DFT results

| crystal | case | functional | remark | Zn 2p core-level binding energy shift relative to the Zn average in the defect-free film [eV] |
|---|---|---|---|---|
| non-crystalline InGaZnO4 | Zn atom (with a share of the trapped electrons; neighbours O at 2.01 and 2.12 Å; nearest metal Zn at 2.44 Å; 1.78 Å from the defect) at an O vacancy (charge 0; the missing O was bonded to 1 Ga and 2 Zn; nearest metals Zn at 1.8 Å, Zn at 2.4 Å, Ga at 3.5 Å, Zn at 3.6 Å and Zn at 3.6 Å) | LAK ΔSCF on r²SCAN geometries | not checked against measurements; a learned potential made the glass; it may ionize in a larger cell; includes a lasting rearrangement of the glass | -0.15 |
| amorphous In-Ga-Zn oxide (In:Ga:Zn = 1:1:2) | Zn atom (neighbours O at 2.00, 2.07, 2.09 and 2.15 Å; H at 1.66 Å; nearest metal Zn at 2.85 Å; 1.66 Å from the defect) at interstitial H (charge -1; as H on metal; nearest metals Zn at 1.7 Å, Zn at 1.7 Å, Ga at 2.5 Å, Zn at 3.0 Å and Ga at 3.2 Å) | HSE06 ΔSCF on r²SCAN geometries | not checked against measurements; a learned potential made the glass; usually not the lowest form at this charge; without the cell's charged background, about 0.2 eV higher per unit of positive charge | -0.10 |